Calculated properties

Formula & Space group & System & Method & Remark & Result \\
\hline
the gas-phase dissociation Mg(CF3)Cl⁺ → MgCl⁺ + CF3 & - & - & ωB97M-V//ωB97X-D3(BJ) & not checked against measurements & E$_{diss}$ at 0 K 0.53 eV \\
reduced-density amorphous InGaZnO$_4$ (ρ = 4.75 g cm⁻³) & - & O atom (bonded to 1 In and 2 Zn at 1.88 to 2.14 Å), quenched, defect-free, sample ID 1 & HSE06 on r²SCAN geometries & such values missed their lab check; a learned potential made the glass; the sign means little, as η is near 1 & C_Q(¹⁷O) -3.43 MHz \\
hydroxylated m-ZrO$_2$($\bar{1}$11) (4.5 bridging OH nm⁻²) after exchange of 3.0 OH nm⁻² for F & - & simulation cell with a 1.33 nm² cross-section parallel to the surface & rev-vdW-DF2//r²SCAN+rVV10 & - & ΔV$_{vac}$ relative to the unmodified surface, referenced to the bulk-like potential in the slab interior 0.40 eV \\
H-passivated Ge(100)-2×1 surface made up of H–Ge–Ge–H dimers & - & band of the antisymmetric deformation of CH3 bonded to N (12 modes per cell) at the reacting site after the step Ge-H* + Hf(NMe2)4 → Ge-Hf(NMe2)3* + HNMe2, cell covering 1.3 square nanometres & DFT-PBEsol & the product may have lower forms & intensity-weighted centroid of the harmonic frequencies 1406 cm-1 \\
cadmium selenide (CdSe) & P6$_3$mc, no. 186 & substitutional Fe solute on the Cd site at the (0001) deformation fault (I2), q = +1 & HSE06 on r²SCAN geometries & not checked against measurements & dopant segregation energy at the site closest to the fault plane, taken from the side of the polar fault with the lower dopant energy, negative values meaning segregation is favored 0.030 eV; minimum segregation energy over sites near the planar fault, for the side of the polar fault on which the defect has the lower energy, negative if bound to the fault 0.006 eV \\
MoF$_6$ + Si$_2$H$_6$ → Mo(SiH$_3$)F$_5$ + SiH$_3$F (silylation, gas phase) & - & - & PBE0-D3(BJ)//ωB97X-D3(BJ) & not checked against measurements & enthalpy barrier at 298 K with respect to the free reactants on the singlet potential energy surface 160.0 kJ/mol \\
gaseous GeBr3I⁺ & - & doublet, cation of: tribromoiodogermane & ωB97X-D3(BJ) & - & highest Hirshfeld-partitioned spin population at a single Br center 0.32; Hirshfeld spin population ρ$_{spin}$(I) 0.68 \\
gas-phase reaction MgF2 → MgF + F & - & - & a collision-limit estimate on PBE0-D3(BJ) & not checked against measurements & log₁₀ of the upper-bound high-pressure-limit rate coefficient in s⁻¹ at 200 °C -44.2; log₁₀ of the upper-bound high-pressure-limit rate coefficient in s⁻¹ at 300 °C -33.5; log₁₀ of the upper-bound high-pressure-limit rate coefficient in s⁻¹ at 400 °C -26.1 \\